formula & system & functional & remark & Al segregation energy ΔE_seg (mid-film reference, negative when energetically preferred) [eV per Al] \\
\hline
substrate-free ZrO2 film 6 cation layers thick, cut parallel to the (001) plane of the antipolar Pbca crystal & hkl with respect to a = 10.1 Å, b = 5.3 Å, c = 5.1 Å, bare surfaces, 1 Al on Zr sites and 1 interstitial H per 53 Å² supercell, dopants in cation layer 2 from the surface & LDA on r2SCAN+rVV10 geometries & the same calculation in r2SCAN+rVV10 missed its lab check; includes a lasting rearrangement of the host; includes a lasting rearrangement of the host with the dopants in the middle; includes a rearrangement of a face with the dopants in the middle & -1.020 \\